Computed values

Calculations on MnRh2Pt (space group P4/mmm) with DFT (r2SCAN) yield a calculated band gap of 0.00 eV.
With hybrid DFT (HSE06), we obtain for Ag4P3Se4 (space group P-1) a calculated band gap of 1.90 eV.
With DFT (r2SCAN), we obtain for Rb3NdV2O8 (space group P-3m1) (remark: 4f levels left out) a calculated band gap of 3.81 eV.
With hybrid DFT (HSE06), we obtain for chromium(III) metaphosphate (space group C2/c) a calculated band gap of 5.39 eV.
With DFT (r2SCAN), we obtain for CaMgPb (space group Pnma) a calculated band gap of 0.00 eV.
Calculations on C13H10FNO (space group P21) with r2SCAN+rVV10 yield a calculated band gap of 2.88 eV.
With hybrid DFT (HSE06), we obtain for Y-114 (space group Cc) a calculated band gap of 1.88 eV.
With hybrid DFT (HSE06), we obtain for Li4TlBiO6 (space group C2) a calculated band gap of 2.77 eV.
With hybrid DFT (HSE06), we obtain for Na2Cu(CO3)(PO4) (space group P21/m) a calculated band gap of 2.30 eV.
Calculations on GaAl2Te3 (space group C2/m) with hybrid DFT (HSE06) yield a calculated band gap of 1.99 eV.
With hybrid DFT (HSE06), we obtain for CsTbCdCl6 (space group P312) (remark: 4f levels left out) a calculated band gap of 5.66 eV.
With r2SCAN+rVV10, we obtain for Rb4Y3PuSe8 (space group R-3m) a calculated band gap of 0.94 eV.